Q: What does r2SCAN, initial state alone give for Ca3PbS4 (#221) (element: S)?
A: The mean initial-state S 2p3/2 core-level binding energy is 160.79 eV and the range of initial-state S 2p3/2 binding energies across sites is 0.09 eV.